| Crystal | Symmetry | Case | Functional | Remark | Result |
|---|---|---|---|---|---|
| model 3 of an O vacancy near the interface of SiO<sub>2</sub> on polar 4H-SiC faces | - | depth 2.7 Å from interface 1 into amorphous SiO<sub>2</sub>, 4H-SiC Si face (0001), site bonded to 2 Si | HISS | one site in one model; the same calculation in HSE06 missed its lab check | +2/0 trap level above the valence band edge of 4H-SiC 0.97 eV |
| N-modified Mo(100) (1.3 N nm⁻² added to the bare surface) | - | recoil ejection of MoN from the surface, kick along the outward normal to the group MoN as a whole with ligands that it shared with its neighbours, which has 9 Mo-Mo and 4 N-Mo bonds to the surface and whose Mo lies 0.60 Å below the highest atom, 0.79 nm² cell at 0 K | r2SCAN molecular dynamics | this method missed its lab check on differences between elements' cohesive energies; r2SCAN probably overstates the slab's magnetism; the threshold for a recoil of one of its atoms alone could be quite different | threshold recoil energy (at which the Mo leaves as Mo) 7.84 eV |
| clean Ru(0001) surface | - | band of the rock of CH3 bonded to N (mixed with the antisymmetric N-C stretch of CH3 bonded to N; the 3rd highest in wavenumber of 3 such; 2 modes per cell) at the reacting site before the step SiMe3* → SiMe2* + Me* (earlier: SiMe3(NMe2) dissociates at its bond to NMe2), A<sub>cell</sub> = 1.0 nm² | r2SCAN+rVV10 | such values missed their lab check in r2SCAN+rVV10 | harmonic vibrational frequency (intensity-weighted average) 1053 1/cm; harmonic wavenumber after deuteration (H → D) 816 1/cm |
| a Ga vacancy near the interface of SiO2 on GaN(1-100) | - | 1.5 Å into the GaN from interface 2, at a site bonded to 4 N, Fermi level at the VBM of GaN, against α-Ga | HISS | one site in one model; not converged with the cell's size; a hybrid's energy for a metal is a doubtful reference; not checked against measurements | formation energy, charge state -3 14.85 eV |
| amorphous oxide with a metal composition of In:Ga:Zn = 2:1:3 | - | Zn atom (bonded to 4 O; 2.31 Å from the defect) at interstitial H (charge -1; as a hydroxyl; nearest metals Zn at 2.3 Å, Zn at 2.3 Å, Zn at 2.5 Å, Zn at 2.6 Å and Zn at 2.8 Å) | DFT-r2SCAN | such values missed their lab check; a learned potential made the glass; metals trap two of the electrons, and in HSE06 such forms are almost never as stable as charge +1; includes a lasting rearrangement of the glass | nuclear quadrupole coupling constant C_Q of ⁶⁷Zn -22.6 MHz; EFG asymmetry parameter η 0.75 |
| amorphous In-Ga-Zn oxide (In:Ga:Zn = 3:1:1) | - | In atom (bonded to 6 O; 3.89 Å from the defect) at an O vacancy with one H 2.8 Å away (charge -1; as H on metal; the missing O was bonded to 3 In and 1 Ga; the metals nearest to the vacant site are Ga at 1.4 Å, In at 2.0 Å, In at 2.5 Å, In at 3.6 Å and Ga at 3.9 Å) | HSE06 on r2SCAN geometries | such values missed their lab check, which had only other elements; a learned potential made the glass; metals trap two of the electrons, and in HSE06 such forms are almost never as stable as charge +1 | ¹¹⁵In nuclear quadrupole coupling constant (C_Q) 172 MHz |
| the reaction NiCp(NO)* + H* → Ni(NO)* + CpH* on Ni(111) | - | - | optB88-vdW//rev-vdW-DF2 | the same calculation in rev-vdW-DF2 missed its lab check; the path's real top is probably higher; only an estimate, as no saddle converged | activation energy relative to the separately adsorbed reactants 1.17 eV |
| OH-terminated amorphous SiO<sub>2</sub> (4.1 OH nm⁻²) | - | band of the symmetric Si-Cl stretch of Cl bonded to Si (one mode per cell) at the reacting site after the step O-H* + SiCl4 → O-SiCl3* + HCl, A<sub>cell</sub> = 1.5 nm² | DFT-PBEsol | not checked against measurements; one small patch, and a learned potential made the glass; another conformer than in r2SCAN+rVV10; the product may have lower forms; less sure, as it couples to atoms that were held | IR band intensity per simulation cell (electric field along the surface normal) 32 km/mol |
| rhombohedral BaTiO<sub>3</sub> | R3m | cerium atom occupying a titanium lattice site | DD-RSH-CAM | this charge state isn't settled | shortest Ce–O bond length, q = +1 2.15 angstrom; off-center displacement of Ce (charge state +1) 0.19 angstrom; shortest Ce–O bond length, q = 0 2.15 angstrom; off-center displacement of Ce (charge state 0) 0.19 angstrom |
| ZB InP | - | gallium atom occupying a phosphorus lattice site, charge -1, spin 1/2, about C1 symmetry, nucleus: P with 4 In at 2.56 to 2.58 Å, 4.21 Å from the atom with the most spin | DFT-HSE06 | - | N↑ − N↓ in the atom's Voronoi cell 0.066 electrons; site-projected net spin of s character (PAW sphere) 0.004 electrons; integrated p spin density inside the atomic PAW sphere 0.033 electrons; integrated d spin density inside the atomic PAW sphere 0.001 electrons |
| (-111)-oriented monoclinic HfO<sub>2</sub> after surface hydroxylation (2.3 × 10¹⁴ terminal and 2.3 × 10¹⁴ bridging OH groups/cm²) | - | surface Hf atom (bonded to 6 O, and to O of the adsorbate; 1.6 Å below the adsorbate-free surface's top heavy atom) beside the adsorbed product of the step O-H* + Ir(acac)3 → O-Ir(acac)2* + Hacac, 0.76 nm⁻² coverage | r2SCAN on r2SCAN+rVV10 geometries | the product may have lower forms | net Bader charge of the hafnium atom in the ground state 2.67 e; Hf Bader charge (core-hole state, incl. hole charge) 2.79 e |
| hydrogenated amorphous silicon, with 10% H (modelled as H12Si108) | - | one CH4 molecule, at one cell's bottleneck, in a ring of 10 Si atoms, centred 2.05 Å from the nearest atom of the undisturbed glass, closest contact H to Si 1.78 Å, at the transition state | r2SCAN+rVV10 | a learned potential made the glass; bonds of the glass change; a lower path may be missing | harmonic vibrational frequency of the guest's highest mode with the glass atoms frozen 3150 1/cm; 2nd highest harmonic normal-mode frequency of the gas species with the glass network fixed 3130 1/cm; 3rd highest harmonic frequency from the guest-only partial Hessian 2980 1/cm; 4th highest harmonic vibrational wavenumber of the guest in the rigid glass 2580 1/cm; 5th highest harmonic vibrational wavenumber of the guest in the rigid glass 1510 1/cm; 6th highest harmonic vibrational wavenumber of the guest in the rigid glass 1420 1/cm |